r²SCAN run on cubic Fr2NaAcF6 (space group Fm-3m) finished: Na–F nearest-neighbor distance = 2.33 Å, Ac–F nearest-neighbor distance = 2.40 Å, Fr–F nearest-neighbor distance = 3.34 Å
r²SCAN run on monoclinic CaZn2Sn2 (space group C2/m) finished: first-neighbor distance r(Zn–Zn) = 2.53 Å, Zn–Sn nearest-neighbor distance = 2.69 Å, Ca–Sn nearest-neighbor distance = 3.29 Å
r2SCAN+rVV10 run on Sn6As2TeSe3 (space group C2/m) finished: Sn–As nearest-neighbor distance = 2.87 Å, Sn–Se nearest-neighbor distance = 2.87 Å, Sn–Te nearest-neighbor distance = 3.05 Å
r²SCAN run on tetragonal La2MgRh5B2 (space group P4/mbm) finished: Rh–B nearest-neighbor distance = 2.23 Å, La–B nearest-neighbor distance = 2.83 Å, Mg–Rh nearest-neighbor distance = 2.88 Å